Calculated properties

Task: estimate the r2SCAN meta-GGA result for orthorhombic Bi₂OSe₂ [Cmc2₁].
Answer: formation energy -0.68 eV/atom

Q: What does r2SCAN+SOC give for monoclinic TaNbSi₃As [Cm] (in the TaNbAsP₃ lattice)?
A: The density of states within about 0.2 eV of the Fermi level is 0.676 states/eV per atom.

Task: estimate the r2SCAN meta-GGA result for monoclinic Al₃GaO₄ [C2].
Answer: mean distance from Ga to its 4 nearest neighbours 2.062 Å and mean distance from Al to its 4 nearest neighbours 1.907 Å

Task: estimate the r2SCAN meta-GGA result for tetragonal LiNi₂P₂ [I4/mmm] (+4.5% (001) biaxial strain) (remark: without LO-TO splitting).
Answer: highest zone-center phonon 441 cm-1

Q: What does HSEsol give for tetragonal Nb₂Pt [P4/nmm]?
A: The density of states within about 0.2 eV of the Fermi level is 0.615 states/eV per atom.

Q: What does r2SCAN meta-GGA give for cooperite (PtS) (at p = 9 GPa)?
A: The change in volume is -5.712 %.

Q: What does HISS give for rhombohedral InAl₃Sb₄ [R3m] (in the GaAl₃Sb₄ lattice)?
A: The calculated smallest direct gap is 1.863 eV.

Q: What does r2SCAN meta-GGA give for monoclinic AlBiO₃ [C2/m]?
A: The mean distance from Al to its 6 nearest neighbours is 1.935 Å.